{"compound": "O atom occupying a grain-boundary interstice in hcp Ru, asymmetric 22° boundary, (10 9̄ 1̄ 7)/(5 1̄1 6 7)", "system": "site ranked 70 of 136 by stability with a machine-learned interatomic potential (1 = most stable), 0.84 solute atoms/nm²", "method": "PBEsol", "remark": "not checked against measurements", "solute segregation energy with respect to the most stable solute site in bulk Ru (negative for attraction) [eV]": -1.00}